Simulation summary

## wurtzite aluminium nitride (P6_3mc, no. 186), lithium interstitial defect (Li(i)), charge state +1
DFT-PBEsol results
distance from Li to N (the 4th to 6th nearest N): 2.43 Å
stretching force constant between Li and N (the 4th to 6th nearest N): -1.2 eV/Å²